Computed values

formula; symmetry; system; theory; remark; result
AuCu3; P63/mmc, no. 194; Cu-site Ag, substitution level 1/18; HISS; -; near-Fermi-level density of states (DOS, window half-width ≈ 0.4 eV) 0.235 states/eV per atom
Li2O12RuSc2Ti3; P1, no. 1; -; GGA-PBEsol; doubtful: the cell and its end members may not have kept one structure; enthalpy of mixing ΔH_mix from the Pmc21 end members LiScTi2O6 and LiScRu2O6 21.55 meV/atom
hexagonal CsVCl3; P63/mmc; (10-10) surface, 12.4 Å film; r²SCAN; not the ground state; CBM depth below vacuum 1.41 eV
(110)-oriented O4PbZr surface; I41/a, no. 88; 7.4 Å thick film; r²SCAN+rVV10; -; surface energy σ 1.38 J/m²
MoMn2B4; Immm; (100) surface, 7.5 Å film; HSE; doubtful; WF 4.87 eV
HfNi2Si2Ti; Pmn21, no. 31; -; SevenNet-0 (machine-learned potential); without LO-TO splitting; maximum zone-center phonon frequency (no LO-TO splitting) 367 cm^-1
AlBa2Sn3Zn4; P-4m2, no. 115; -; r²SCAN; doubtful; near-Fermi-level density of states (DOS, window half-width ≈ 0.4 eV) 0.251 states/eV per atom
Cd5S8Te2Zn5; P1, no. 1; Cd-site In (site 5 of 5), substitution level 1/10; r²SCAN+D3(BJ); doubtful: it includes the strain energy of another functional's geometry; substitution energy 1.16 eV
(100)-oriented Ba2HfSe4 surface; I4/mmm, no. 139; 7.7 Å thick film; PET-OMAD-S (machine-learned potential); -; surface energy σ 0.46 J/m²
(100)-oriented CuO6Ta2 surface; P-1, no. 2; 10.9 Å thick film; r²SCAN; not the ground state; CBM depth below vacuum 5.02 eV
(110)-oriented Bi2Co2ScTa surface; Pmn21, no. 31; 7.7 Å thick film; r²SCAN+rVV10; -; VBM depth below vacuum 3.83 eV
(100)-oriented FrNa2S4Sb surface; I-42m, no. 121; 7.3 Å thick film; HSE; -; VBM depth below vacuum 6.39 eV
tetragonal SrTiO3; I4/mcm; H substituting for O (6-fold site), 1 in 24; HSE; doubtful; "net spin magnetization integrated over the cell 0.500 Bohr magnetons; max. atomic spin moment ms 0.056 Bohr magnetons"
BaPdO3; P63mc; (10-10) surface, 4.9 Å film; HSE; -; CBM depth below vacuum 1.49 eV
S4SnV; P2/c, no. 13; neutral S vacancy defect (next to 2 Sn and 1 V), pure-element reservoirs, 24-atom supercell; r²SCAN+D3(BJ); -; E_f 0.67 eV
Cd2K2Rb2SiSn; Amm2, no. 38; -; GGA-PBEsol; -; enthalpy of formation -0.10 eV atom⁻¹